Calculated properties

| Formula | System | Theory | Remark | Solution energy (taking up bixbyite Gd2O3 and giving off monoclinic HfO2) [eV per Gd] | Change on doping in the vacuum-level step (face with the higher vacuum level before doping minus face with the lower vacuum level before doping) [eV] |
|---|---|---|---|---|---|
| unsupported 6-cation-layer Hf<sub>0.5</sub>Zr<sub>0.5</sub>O<sub>2</sub> (001) slab cleaved from the monoclinic P21/c phase | layer-ordered Hf/Zr, (2×1) surface cell, no adsorbates, 2 Gd on Hf sites with 1 O vacancy per 53 Å² cell, dopants in the first cation layer on the face with the lower pre-doping vacuum level | r2SCAN on r2SCAN+rVV10 geometries | not checked against measurements | -0.193 | 0.76 |